DFT results

Formula	Symmetry	System	Method	Magnetic moment per atom [μB per atom]
RuCoAl	Cmcm	(001) surface, 10.6 Å film	DFT-LDA	0.59
Am₄As₃P	Pm3̄m	-	GGA-PBEsol	3.00